Simulation summary

We ran rev-vdW-DF2//r²SCAN+rVV10 on the reaction [C2H3O2]* + Hf(NMe2)4 → NMe2* + [C2H3O2]Hf(NMe2)3* (Hf(NMe2)4 = tetrakis(dimethylamido)hafnium) at a full inhibitor layer of acetic acid (bound by AcOH → C2H3O2* + H*; 3.2 per nm²) on bare C54-TiSi2(001) (1.57 nm² cell) (remark: not checked against measurements; from a constrained structure, not a true saddle; the slab has a lower form) and found that its ETS − E(separated reactants) is -0.15 eV and its energy barrier with respect to the adsorbed state is 0.75 eV.
When silicon-doped tetragonal-phase ZrO2 (P42/nmc), doping level 6.25% of cation sites (clamped to the polar phase's (111) plane at -1% biaxial strain, in its own lowest orientation, one quasi-random Zr30Si2O64 cell) is calculated with HSE06 on r²SCAN+rVV10 geometries (remark: the same calculation in r2SCAN+rVV10 missed its lab check), the total energy difference with respect to the Pca2_1 ferroelectric film is -40.5 meV per formula unit.
We ran r2SCAN on a vacant O site near the interface of (001)-oriented monoclinic HfO2 on amorphous SiO2 (2.5 Å into the monoclinic HfO2 from interface 1, total charge 0, reaction: among the atoms of the O vacancy + H2, a step that breaks Hf-H and forms Hf-H and Hf-H) (remark: one path at one site in one model; the start was held apart, and is no minimum; the path dips below its end; the products have a lower arrangement; not checked against measurements) and found that its ΔE = E_final − E_initial is -0.95 eV.
We ran RPBE on an ordered alloy with Sc substituting for 1 of 8 Al atoms in aluminum nitride (No. 186) (wurtzite structure, neutral Al7ScN8 cell of symmetry P3m1, in tension along [0001], other stresses relaxed) and found that its Cauchy stress at 1% tensile strain is 2.50 GPa, its Cauchy stress at 2.5% tensile strain is 6.43 GPa, its Cauchy stress at 5% tensile strain is 13.1 GPa, its Cauchy stress at 7.5% tensile strain is 19.5 GPa, its Cauchy stress at 10% tensile strain is 25.1 GPa and its Cauchy stress at 12.5% tensile strain is 29.1 GPa.
We ran PBE0-D3(BJ)/SMD//B3LYP-D4 on the oxidation by aqueous HO2⁻ of the Si-Si bond at a (100)-like Si(OH)2-Si edge site of the H-terminated Si10 cage model of silicon (3 further explicit waters, etchant at 1 mol/L, multistep oxidation) (remark: this method missed its lab check; the change with temperature is unreliable) and found that its per-bond log10 TST rate (rate in s⁻¹) for 1 M etchant at T = 80 °C is 6.6.
When hexagonal WRh3 (No. 194) is calculated with HSE06 (remark: not checked against measurements; this method has a lower state, which isn't used), the Fermi surface area (both spin channels included) is 27.9 Å⁻², the ⟨vF⟩ is 5.05 ×10⁵ m/s and the density of states at the Fermi level is 0.595 states/(eV atom).
When the gas-phase dissociative ionization e⁻ + APTES → CH3CH2OSi(CH2CH2CH2)(OCH2CH3)2⁺ (rearranged) + NH2 + 2 e⁻ (parent molecule: (3-aminopropyl)triethoxysilane) is calculated with PBE0-D3(BJ)//ωB97X-D3(BJ) (remark: not checked against measurements), the Eth (thermochemical, 0 K) is 9.06 eV.
When the reaction MoF6 → MoF5* + F* at a full inhibitor layer of trimethoxy(propyl)silane (bound by Si(nPr)(OMe)3 + H* → SiC5H13O2* + CH4O; 2.8 per nm²), less one molecule per cell, on amorphous SiO2 with 4.1×10¹⁴ OH/cm² (1.45 nm² cell) is calculated with r²SCAN+rVV10 (remark: an unconfirmed saddle; one patch of a glass that a learned potential made; the slab has a lower form), the Bader charge of the reacting Si atom at the transition state is 3.35 e, the Bader charge of the reacting O atom at the transition state is -1.30 e, the Bader charge of the reacting Mo atom at the transition state is 3.18 e and the Bader charge of the reacting F atom at the transition state is -0.73 e.
When Cr on Ga's site in beta-Ga2O3 (C2/m) (octahedral Ga site, neutral, 3 unpaired electrons, 1e20 defects/cm³) is calculated with PBEsol (partly with r²SCAN force constants) + T-matrix and Boltzmann transport (remark: the same calculation in r2SCAN missed its lab check; leaves out scattering by the defect's spin or reorientation; the longest shear waves are probably too slow), the mean rate of pure mass-difference scattering of phonons by defects at 1 THz is 0.0059 ns⁻¹.
When an adsorbed iridium cluster of 4 atoms on the clean Ti-terminated TiN(111) surface (lowest form found, unreacted with the surface) is calculated with PBEsol (remark: the same calculation in r2SCAN+rVV10 missed its lab check; includes a change of the slab's own moment; a larger cell may hold a lower, longer shape; the program warned about an electronic state; the slab's magnetism may be an artefact), the −E_form per atom of the adsorbed cluster, relative to isolated adatoms (positive = stable) is 0.05 eV and the reaction energy for cluster(N) → cluster(N−1) + isolated adatom, all adsorbed is 0.08 eV.
We ran r²SCAN-D4//ωB97X-D3(BJ) on the gas-phase dissociative electron attachment e⁻ + GaMe2Br → GaMeBr⁻ + CH3 (remark: not checked against measurements) and found that its Eth (thermochemical, 0 K) is 1.07 eV.
We ran HSE06-D3(BJ)//r²SCAN+rVV10 on the reaction Hf* + NH3(g) → Hf(NH3)* at a top Hf atom (originally bonded to 4 O and 3 Cl) on Cl-terminated m-HfO2(-111) (9.2 Cl nm⁻²) (1.31 nm² cell) (remark: not checked against measurements; includes the strain of a crowded layer; may include a rearrangement of the surface) and found that its reaction energy of the ligand's uptake is -1.35 eV.